{"formula": "amorphous SiO2 with F (rearranged, 4.1 HF adsorbed per nm²)", "case": "1.45 nm² surface cell", "xc": "r2SCAN+rVV10", "remark": "a rebuilt layer, which a real surface needn't reach; from a provisional projection; one patch of a glass that a learned potential made", "mean ICOHP of the intact Si–O back bonds before modification, for surface Si bonded to 1 F of the added atoms [eV]": -9.00, "post-modification mean ICOHP of surviving back bonds to O at surface Si bonded to 1 added F [eV]": -9.23}
{"formula": "a rearranged form of fluorinated rutile TiO2(110), with terminal F and bridging F, after adsorbing 7.0 HF per nm²", "case": "1.15 nm² cell", "xc": "r2SCAN+rVV10", "remark": "a rebuilt layer, which a real surface needn't reach; from a provisional projection; sensitive to the slab's thickness", "mean Ti–O back-bond ICOHP on the unmodified surface (bonds that stay intact, surface Ti later lifted and bonded to 2 added F) [eV]": -5.23, "mean post-modification ICOHP of the unbroken back bonds to oxygen for a lifted surface titanium atom bonded to 2 of the added fluorine atoms [eV]": -2.75}
{"formula": "aminated monoclinic HfO2(001), with 3.8 bridging NH2 and 3.8 bridging OH per nm², after replacing 3.8 NH2 per nm² by F", "case": "1.05 nm² surface cell", "xc": "r2SCAN+rVV10", "remark": "from a provisional projection; the starting surface has a lower form", "mean ICOHP of the intact Hf–O back bonds before modification, for surface Hf bonded to 1 F of the added atoms [eV]": -4.73, "post-modification mean ICOHP of surviving back bonds to O at surface Hf bonded to 1 added F [eV]": -4.78}
{"formula": "Br-substituted hydroxylated β-Ga2O3(010) (5.8 OH/nm² replaced, out of 5.8 terminal and 5.8 bridging OH/nm²)", "case": "1.37 nm² surface cell", "xc": "r2SCAN+rVV10", "remark": "from a provisional projection", "mean ICOHP of the intact Ga–O back bonds before modification, for surface Ga bonded to 1 Br of the added atoms [eV]": -5.33, "post-modification mean ICOHP of surviving back bonds to O at surface Ga bonded to 1 added Br [eV]": -5.33}